First-principles data

G0W0@ωB97X-D3(BJ)//ωB97X-D3(BJ) predicts that gaseous La(NMe2)2(OH) (name: bis(dimethylamido)(hydroxo)lanthanum) (remark: not checked against measurements) has a binding energy of occupied level 7, counted from the highest, with levels of like energy grouped of 12.4 eV, a binding energy of occupied level 8, counted from the highest, with levels of like energy grouped of 12.7 eV, a binding energy of occupied level 9, counted from the highest, with levels of like energy grouped of 13.4 eV, a binding energy of occupied level 10, counted from the highest, with levels of like energy grouped of 14.2 eV, a binding energy of occupied level 11, counted from the highest, with levels of like energy grouped of 14.6 eV and a binding energy of occupied level 12, counted from the highest, with levels of like energy grouped of 14.8 eV.